First-principles data

[r2SCAN+rVV10] low-cristobalite SiO2(101) (single-silanol coverage: 4.9 nm⁻²), band of the bend of OH bonded to Mo (mixed with the torsion of OH bonded to Mo; the lower in wavenumber of 2 such; one mode per cell) at the reacting site after the step O-MoCl3(OH)* + H2O → O-MoCl2(OH)2* + HCl (earlier: MoCl5 binds at O-H and loses Cl as HCl, then H2O replaces the grafted group's Cl with OH, releasing HCl), 1.6 nm² surface cell (remark: such values missed their lab check in r2SCAN+rVV10; the product may have lower forms): harmonic frequency ω = 751 cm⁻¹, harmonic frequency of the deuterated isotopologue (D replacing H) = 556 cm⁻¹